DFT results

At the r2SCAN level, the (10-11) surface of YFe6Si6 (P6/mmm) (11.1 Å film) shows a mean distance to the nearest neighbour of 2.439 Å, a distance between the film's outermost nuclei of 10.21 Å and a shortest distance between two atoms of 2.368 Å.
According to PBEsol, the (100) face of Ga5P2As2Sb (C2) (slab thickness = 8.9 Å) has a mean distance to the nearest neighbour of 2.428 Å, a distance between the film's outermost nuclei of 7.805 Å and a shortest distance between two atoms of 2.321 Å.
According to r2SCAN, the (11-20) face of Sn2AsTe (R3m) (slab thickness = 6.1 Å) has a mean distance to the nearest neighbour of 2.772 Å, a distance between the film's outermost nuclei of 4.236 Å and a shortest distance between two atoms of 2.696 Å.
At the r2SCAN level, the (100) face of GaNi2Pt (I-4m2) (slab thickness = 5.6 Å) shows a mean distance to the nearest neighbour of 2.519 Å, a distance between the film's outermost nuclei of 3.834 Å and a shortest distance between two atoms of 2.470 Å.
At the HSE06+D3 level, a two-dimensional structure of MoWSSe3 (P2/m) (1L) shows a mean distance to the nearest neighbour of 2.451 Å, a height between the outermost atoms of 3.366 Å, a lattice constant a of 3.235 Å and a lattice constant b of 5.600 Å.
According to r2SCAN, the (110) face of Heusler GaNi2Ta (slab thickness = 6.3 Å) has a mean distance to the nearest neighbour of 2.498 Å, a distance between the film's outermost nuclei of 4.190 Å and a shortest distance between two atoms of 2.463 Å.
According to HSE06, the (100) surface of Ba4SbTe2Cl (I4/mmm) (6.9 Å film) has a mean distance to the nearest neighbour of 3.337 Å, a distance between the film's outermost nuclei of 3.653 Å and a shortest distance between two atoms of 3.231 Å.
At the r2SCAN level, the (001) surface of MgZnO2 (I41/amd) (4.3 Å film) shows a mean distance to the nearest neighbour of 2.102 Å, a distance between the film's outermost nuclei of 2.251 Å and a shortest distance between two atoms of 2.089 Å.
At the HSE06 level, the (110) surface of Sc2InAlN4 (P4/mmm) (11.1 Å film) shows a mean distance to the nearest neighbour of 2.100 Å, a distance between the film's outermost nuclei of 9.133 Å and a shortest distance between two atoms of 1.981 Å.
According to r2SCAN, the (101) face of PtIr8 (I4/mmm) (slab thickness = 10.4 Å) has a mean distance to the nearest neighbour of 2.612 Å, a distance between the film's outermost nuclei of 8.932 Å and a shortest distance between two atoms of 2.569 Å.
At the r2SCAN level, the (110) face of CuMnZr2 (P4/mmm) (slab thickness = 4.5 Å) shows a mean distance to the nearest neighbour of 2.641 Å, a distance between the film's outermost nuclei of 2.574 Å and a shortest distance between two atoms of 2.627 Å.
At the r2SCAN level, the (100) face of MoNb4Ta4 (I4/mmm) (slab thickness = 9.8 Å) shows a mean distance to the nearest neighbour of 2.741 Å, a distance between the film's outermost nuclei of 7.972 Å and a shortest distance between two atoms of 2.671 Å.
According to r2SCAN, the (100) face of Co2Sc2Si (Immm) (slab thickness = 7.5 Å) has a mean distance to the nearest neighbour of 2.386 Å, a distance between the film's outermost nuclei of 5.678 Å and a shortest distance between two atoms of 2.251 Å.
At the PBEsol level, the (010) face of InLiF3 (P-1) (slab thickness = 9.5 Å) shows a mean distance to the nearest neighbour of 1.945 Å, a distance between the film's outermost nuclei of 9.391 Å and a shortest distance between two atoms of 1.828 Å.
According to HSE06, the (100) face of HfMg2O4 (C2/m) (slab thickness = 5.3 Å) has a mean distance to the nearest neighbour of 1.934 Å, a distance between the film's outermost nuclei of 3.268 Å and a shortest distance between two atoms of 1.894 Å.
According to HSE06, the (010) face of HgCd4S4Se (Cm) (slab thickness = 4.2 Å) has a mean distance to the nearest neighbour of 2.472 Å, a distance between the film's outermost nuclei of 2.880 Å and a shortest distance between two atoms of 2.458 Å.
According to HSE06, the (001) face of In2Sr3P4 (Pnnm) (slab thickness = 4.3 Å) has a mean distance to the nearest neighbour of 2.641 Å, a distance between the film's outermost nuclei of 2.276 Å and a shortest distance between two atoms of 2.479 Å.
At the r2SCAN level, the (001) face of TaSi (P2_13) (slab thickness = 7.5 Å) shows a mean distance to the nearest neighbour of 2.597 Å, a distance between the film's outermost nuclei of 5.747 Å and a shortest distance between two atoms of 2.574 Å.
At the r2SCAN level, the (100) face of FeNb2 (I4/mcm) (slab thickness = 12.0 Å) shows a mean distance to the nearest neighbour of 2.496 Å, a distance between the film's outermost nuclei of 10.64 Å and a shortest distance between two atoms of 2.366 Å.
At the PBEsol level, the (0001) face of AlFe2 (P-3m1) (slab thickness = 12.7 Å) shows a mean distance to the nearest neighbour of 2.379 Å, a distance between the film's outermost nuclei of 11.35 Å and a shortest distance between two atoms of 2.248 Å.
At the r2SCAN level, the (11-20) face of Sn2MgAs2 (R-3m) (slab thickness = 6.1 Å) shows a mean distance to the nearest neighbour of 2.661 Å, a distance between the film's outermost nuclei of 3.946 Å and a shortest distance between two atoms of 2.632 Å.
At the r2SCAN level, the (110) face of low-cristobalite AlPO4 (C222_1) (slab thickness = 10.2 Å) (remark: doubtful) shows a mean distance to the nearest neighbour of 1.565 Å, a distance between the film's outermost nuclei of 6.693 Å and a shortest distance between two atoms of 1.506 Å.
According to r2SCAN+D3(BJ), a two-dimensional structure of SnPd5Te2 (I4/mmm) (N = 2 layers) has a mean distance to the nearest neighbour of 2.683 Å, a height between the outermost atoms of 17.13 Å and a mean spacing of the layers of 9.748 Å.
At the r2SCAN level, the (10-10) surface of Mg3RhCu2 (P-3m1) (11.4 Å film) shows a mean distance to the nearest neighbour of 2.598 Å, a distance between the film's outermost nuclei of 10.08 Å and a shortest distance between two atoms of 2.461 Å.
At the r2SCAN level, the (010) face of AlInPSb (P2_1/m) (slab thickness = 9.9 Å) shows a mean distance to the nearest neighbour of 2.569 Å, a distance between the film's outermost nuclei of 8.047 Å and a shortest distance between two atoms of 2.340 Å.
At the r2SCAN level, the (11-20) face of Nb2Ta2CN (P3m1) (slab thickness = 6.2 Å) shows a mean distance to the nearest neighbour of 2.094 Å, a distance between the film's outermost nuclei of 4.621 Å and a shortest distance between two atoms of 2.030 Å.
At the r2SCAN level, the (010) surface of Ti2ZnGe3 (Amm2) (9.1 Å film) shows a mean distance to the nearest neighbour of 2.580 Å, a distance between the film's outermost nuclei of 7.637 Å and a shortest distance between two atoms of 2.537 Å.
According to r2SCAN, the (100) face of ordered HgSe0.5Te0.5 (Pmn2_1) (slab thickness = 4.5 Å) has a mean distance to the nearest neighbour of 2.649 Å, a distance between the film's outermost nuclei of 2.939 Å and a shortest distance between two atoms of 2.592 Å.
According to r2SCAN, the (110) face of ZnPd2V (P4/mmm) (slab thickness = 5.8 Å) has a mean distance to the nearest neighbour of 2.578 Å, a distance between the film's outermost nuclei of 4.311 Å and a shortest distance between two atoms of 2.457 Å.
At the r2SCAN level, the (10-10) surface of La3Pd6Zn2Al (P-3m1) (4.9 Å film) shows a mean distance to the nearest neighbour of 2.597 Å, a distance between the film's outermost nuclei of 3.187 Å and a shortest distance between two atoms of 2.467 Å.
At the r2SCAN level, the (11-20) surface of Co2AgAl (P-6m2) (8.0 Å film) shows a mean distance to the nearest neighbour of 2.452 Å, a distance between the film's outermost nuclei of 7.100 Å and a shortest distance between two atoms of 2.361 Å.
At the r2SCAN level, the (11-20) face of Ge6SiC (R3m) (slab thickness = 7.6 Å) shows a mean distance to the nearest neighbour of 2.232 Å, a distance between the film's outermost nuclei of 6.916 Å and a shortest distance between two atoms of 1.790 Å.